Simulation summary

1. AlGaIn2N4 in No. 156: GGA-PBE bulk elastic modulus 146 GPa
2. potassium tetrafluorogallate (KGaF4) in No. 119: GGA-PBEsol bulk elastic modulus 26 GPa
3. MoTaSe4 in No. 187: PBE+D3(BJ) bulk elastic modulus 54 GPa
4. Ga3PAs2 in No. 44: GFN1-xTB (tight binding) bulk elastic modulus 60 GPa
5. MgCu2-type YPt2: PET-OMat-S (machine-learned potential) bulk elastic modulus 155 GPa
6. ordered Mg0.4Zn0.6O in No. 119: rigid-ion Morse (force field) bulk elastic modulus 139 GPa
7. TlCsAs2F12 in No. 2: PET-MAD-S 1.6 (machine-learned potential) bulk elastic modulus 18 GPa
8. HfAl2MgO6 in No. 123: MACE-MPA-0 (machine-learned potential) bulk elastic modulus 199 GPa
9. PbGeSi4 in Imm2: PET-MAD-S 1.6 (machine-learned potential) bulk elastic modulus 69 GPa
10. ordered Ta0.5Nb0.5Sb in No. 44: r²SCAN bulk elastic modulus 139 GPa
11. CuPt-ordered Ga0.5Al0.5As in No. 160: GGA-PBEsol bulk elastic modulus 71 GPa
12. ordered Sn0.2Si0.8C in No. 8: PET-OMAD-S (machine-learned potential) bulk elastic modulus 193 GPa
13. zinc-blende Si0.5Ge0.5: PET-OMAD-S (machine-learned potential) bulk elastic modulus 77 GPa
14. InTlN2 in No. 8: DFT-LDA bulk elastic modulus 127 GPa
15. ordered MgS0.5Se0.5 in No. 156: PET-OMat-S (machine-learned potential) bulk elastic modulus 49 GPa
16. Cd4YSbO4 in No. 123, at the lattice parameters of YCd4AsO4: SevenNet-l3i5 (machine-learned potential) bulk elastic modulus 100 GPa